Computed values

Formula & Space group & Functional & Result \\
\hline
Al₂In₂PAs₃ & Cmmm & rMS-RPBEl & volume 20.4 Å3/atom \\
C₄H₅PO₄S & P-1 & GW (G0W0@r²SCAN) & calculated minimum direct energy gap 5.157 eV \\
yttrium copper oxide (YCuO₃) & R-3c & SevenNet-0 (machine-learned potential) & volume 11.0 Å3/atom \\
Eu-Mg compound EuMg₅ & P6/mmm & SevenNet-l3i5 (machine-learned potential) & lowest zone-centre optic mode frequency (negative when imaginary) 44.76 cm^-1 \\